{"compound": "reaction AlCpCl2* → AlCpCl* + Cl* on Al/Rh-terminated RhAl(110)", "method": "optB88-vdW//rev-vdW-DF2", "remark": "the same calculation in rev-vdW-DF2 missed its lab check", "forward barrier Ea,fwd, referenced to the adsorbed reactant [eV]": 0.26, "saddle-point energy with respect to the gaseous reactant [eV]": -2.27}
{"compound": "Heusler Cu2ScAl", "system": "(110) top surface, current in that plane and perpendicular to [1-10], single crystal with fully diffuse surfaces", "method": "r²SCAN + a Boltzmann size-effect model", "remark": "not checked against measurements; its bulk resistivity comes from a calculation that missed its lab check", "electrical resistivity at T = 295 K for a square cross-section interconnect line with 5 nm width [μΩ-cm]": 26.6, "electrical resistivity at T = 295 K for a square cross-section interconnect line with 10 nm width [μΩ-cm]": 20.1, "electrical resistivity at T = 295 K for a square cross-section interconnect line with 20 nm width [μΩ-cm]": 16.7}
{"compound": "monoclinic (P21/c) ZrO2 with La on 12.5% of the cation sites and compensating vacancies on 3.12% of the O sites, with the dopants clustered on neighbouring sites", "system": "stress-free, Zr28La4O62 cell", "method": "DFT (LDA)", "remark": "a more distorted form of the stress-free monoclinic phase is lower", "direction-averaged clamped-strain static permittivity": 22.0, "lowest principal low-frequency permittivity at constant strain, electronic plus ionic": 19.3, "intermediate principal value of the clamped static dielectric tensor": 22.5, "maximum principal static dielectric constant, strain-clamped": 24.3}
{"compound": "isolated Be⁰–Ir⁰ atom pair", "system": "lowest electronic state found, classical scattering by the repulsive part of the potential, by centre-of-mass energy", "method": "scalar-relativistic LDA", "remark": "not checked against measurements", "transport cross-section σtr at E = 100 eV [Å²]": 2.30, "transport cross-section σtr at E = 300 eV [Å²]": 1.33, "transport cross-section σtr at E = 1000 eV [Å²]": 0.634, "transport cross-section σtr at E = 3000 eV [Å²]": 0.282}
{"compound": "Si(100)-(2×1):H,NH2 with one of each on every dimer and all NH2 along the same edge of the row", "system": "Hf atom (bonded to 4 Cl, and to 2 N of the surface) of intact adsorbed HfCl4, coverage 0.85 per nm²", "method": "r²SCAN on r²SCAN+rVV10 geometries", "remark": "less sure, as electrons probably drifted into a level that the hole pulls down", "net Bader charge of the core-ionized hafnium atom, core-hole charge included [e]": 2.41, "change in adsorbate Bader electron population from the ground state to the core-hole state (overestimates electron transfer)": 0.27}
{"compound": "first intermediate in the aqueous oxidation of the Ge-Si bond of GeH(OH)2-SiH3 (a cluster model of SiGe) by H2O2", "system": "3 further explicit waters, etchant at 1 mol/L, multistep oxidation; at this point: with the bond whole", "method": "B3LYP-D4/C-PCM", "Ge(central)–Si(leaving) bond length [Å]": 2.419}
{"compound": "SiClF(ads) on Si-terminated MoSi2(112), tetragonal phase", "method": "rev-vdW-DF2", "net Bader charge of the adsorbate [e]": -0.08, "ΔΦ upon adsorption (1 adsorbate per 1.24 nm²) [eV]": 0.36, "highest harmonic vibrational frequency of the adsorbate [1/cm]": 812}
{"compound": "an isolated pair of neutral S and Zr atoms", "system": "lowest electronic state found, relative to the separate atoms", "method": "scalar-relativistic CCSD(T)", "remark": "not checked against measurements", "interatomic potential energy U(r) at r = 1.3 Å [eV]": 31.03, "interatomic potential energy U(r) at r = 1.4 Å [eV]": 18.61, "interatomic potential energy U(r) at r = 1.5 Å [eV]": 9.827, "interatomic potential energy U(r) at r = 1.6 Å [eV]": 3.914, "interatomic potential energy U(r) at r = 1.8 Å [eV]": -2.635, "interatomic potential energy U(r) at r = 2 Å [eV]": -5.136}
{"compound": "4H-SiC", "space_group": "P63mc", "system": "Co on Si's site, 4H polytype, hexagonal (h) Si site, charge +1, no free-carrier scattering, 1e20 defects/cm³", "method": "HSE06 (partly with r²SCAN force constants) + T-matrix and Boltzmann transport", "remark": "the same calculation in r2SCAN missed its lab check on dopants that give free carriers; the defect's scattering is probably a little low; from a small supercell, whose images affect the defect strongly", "average rate of phonon scattering by defects at 2 THz [ns⁻¹]": 0.15, "average rate of phonon scattering by defects at 3 THz [ns⁻¹]": 0.87, "average rate of phonon scattering by defects at 4 THz [ns⁻¹]": 3.7, "average rate of phonon scattering by defects at 6 THz [ns⁻¹]": 94, "average rate of phonon scattering by defects at 8 THz [ns⁻¹]": 120, "average rate of phonon scattering by defects at 12 THz [ns⁻¹]": 79}
{"compound": "homogeneous gas reaction ScBr3 + SiH2 → Sc(SiH2Br)Br2 (bond insertion)", "method": "collision theory for hard spheres 5 Å across", "remark": "not checked against measurements; no saddle was found, and the real rate may be far lower; may be far slower at low pressure", "upper limit to log₁₀ k at 100 °C (high-pressure limit, k in cm³ molecule⁻¹ s⁻¹)": -9.4, "upper limit to log₁₀ k at 200 °C (high-pressure limit, k in cm³ molecule⁻¹ s⁻¹)": -9.3, "upper limit to log₁₀ k at 300 °C (high-pressure limit, k in cm³ molecule⁻¹ s⁻¹)": -9.3, "upper limit to log₁₀ k at 400 °C (high-pressure limit, k in cm³ molecule⁻¹ s⁻¹)": -9.2}
{"compound": "OH-terminated amorphous TiO2 (4.1 OH nm⁻²)", "system": "reaction O-H* + HfCl4 → O-HfCl3* + HCl at a full inhibitor layer of 3-hexyne (bound by hexyne + H* → C6H11*; 2.7 per nm²), less one molecule per cell,, 1.46 nm² cell, gas at 10 Pa", "method": "transition-state theory on HSE06-D3(BJ)//r²SCAN+rVV10", "remark": "not checked against measurements; an unconfirmed saddle; one patch of a glass that a learned potential made; the separated products may be too high; with estimated vibrations", "common logarithm of the net per-site reaction rate in s⁻¹ at 150 °C, competition from other reactions ignored": -2.7, "common logarithm of the net per-site reaction rate in s⁻¹ at 250 °C, competition from other reactions ignored": 0.6, "common logarithm of the net per-site reaction rate in s⁻¹ at 350 °C, competition from other reactions ignored": 2.8}
{"compound": "Al(Me-amd)(C2H5)2* dissociation into Al(Me-amd)(C2H5)* and C2H5* on Al/Ir-terminated IrAl(110)", "system": "Me-amd: N,N'-dimethylacetamidinate", "method": "rev-vdW-DF2", "remark": "this method puts whole depositions too far uphill", "ΔEr (each adsorbed species calculated separately) [eV]": -0.47}
{"compound": "am-InGaZnO4", "system": "O atom (bonded to 2 Ga and 1 Zn; 3.88 Å from the defect) at an O vacancy holding one H (charge -1; as H on metal; the missing O was bonded to 2 In and 1 Zn; nearest metals In at 2.0 Å, In at 2.1 Å, Zn at 2.4 Å, Ga at 2.8 Å and Ga at 2.9 Å)", "method": "LAK on r²SCAN geometries", "remark": "such values missed their lab check; a learned potential made the glass; metals trap two of the electrons, and in HSE06 such forms are almost never as stable as charge +1", "C_Q (e²qQ/h) of ¹⁷O [MHz]": 3.85}
{"compound": "one added water molecule (whole or as two hydroxyls) in amorphous In-Ga-Zn oxide (In:Ga:Zn = 2:1:2)", "system": "charge 0, as two hydroxyls, with O bonded to Ga at 2.10 Å, Zn at 2.19 Å, In at 2.28 Å, and O bonded to Ga at 1.92 Å, Zn at 2.20 Å, In at 2.22 Å", "method": "DFT (r2SCAN)", "remark": "a learned potential made the glass", "highest local vibrational mode frequency of the defect (harmonic, frozen host) [1/cm]": 3614, "mean QTAIM charge of those O atoms [e]": -1.28}
{"compound": "Al,Sc-codoped polar orthorhombic (Pca2_1) Hf0.5Zr0.5O2 with Al on 6.25% and Sc on 6.25% of the cation sites and compensating vacancies on 3.12% of the O sites", "system": "stress-free, one quasi-random Hf14Zr14Al2Sc2O62 cell, single domain, axis 1 the long one and 3 along the polarization as counted from fluorite", "method": "DFT (r2SCAN)", "remark": "not checked against measurements; a more distorted form of the stress-free polar phase is lower; uncertain, as one strain is very soft", "d33 [pm/V]": -3.1, "d31 [pm/V]": -4.5, "d32 [pm/V]": -4.2, "d15 [pm/V]": -6.8, "d24 [pm/V]": 17.3}
{"compound": "amorphous oxide with a metal composition of In:Ga:Zn = 2:3:1", "system": "H atom (of a hydroxyl; nearest O at 0.977 and 2.00 Å; its O has In at 2.14 Å (which has 5 O), In at 2.31 Å (6 O), In at 2.38 Å (6 O)) at an O vacancy holding two H (charge +2; as one H on metal and a hydroxyl; the missing O was bonded to 2 In, 1 Ga and 1 Zn; nearest metals Ga at 1.8 Å, In at 2.2 Å, Zn at 2.5 Å, In at 2.5 Å and In at 3.6 Å)", "method": "LAK on r²SCAN geometries", "remark": "such values missed their lab check, which had only other elements; a learned potential made the glass", "²H QCC (C_Q) [MHz]": 0.258, "ηQ": 0.07}